formula & symmetry & case & functional & result \\
\hline
CsYbS2 (10-11) surface & R-3m, rhombohedral & outermost layer a half layer of Cs, subsurface S & r2SCAN+rVV10 & displacement of surface cesium atoms away from the middle of the slab 0.39 Å \\
2H-WS2 & - & Ge on the S site (Ge_S) & r2SCAN+rVV10 with HSE06 band edges & photoluminescence linewidth at 300 K for recombination of a valence-band hole with the defect in charge state -2 0.19 eV \\
SmRh3C (111) surface & Pm-3m, cubic & outermost layer C, subsurface SmRh3 and, on the other side, outermost layer SmRh3, subsurface C & DFT (r2SCAN) & surface energy averaged over both terminations 1.81 J/m^2; mean direction-averaged surface stress (tensile positive) 2.3 N/m \\
Ba5Mg18Si13 (11-20) surface & P-62m, hexagonal & outermost layer Mg, subsurface 2 Si and 2 Mg & DFT (r2SCAN) & work function φ 3.46 eV \\